* hydroxylated (1̄11) surface of monoclinic HfO₂ with 2.3 terminal and 2.3 bridging OH groups per nm², N atom (bonded to 2 C and W, and to Hf of the surface; one of 2 alike) of intact adsorbed W(NtBu)2(NMe2)2, coverage 0.57 per nm²: PBEsol ΔSCF on r2SCAN+rVV10 geometries (remark: not checked against measurements; at best metastable, as a reacted form is lower) N 1s XPS binding-energy shift relative to the N with 2 C neighbours and one W neighbour in gas-phase W(NtBu)2(NMe2)2 -0.31 eV